Calculated properties

SrZrP2O8 (space group P-3m1) / HSE06+BSE / binding energy of the lowest direct exciton 1.125 eV / energy of the lowest bright exciton 4.760 eV / refractive index at 589 nm with excitons 1.750
SiHCl<sub>3</sub> (space group P6<sub>3</sub>), at 2 GPa / HSE06+BSE / binding energy of the lowest direct exciton 1.867 eV / energy of the lowest bright exciton 5.834 eV / refractive index at 589 nm with excitons 1.784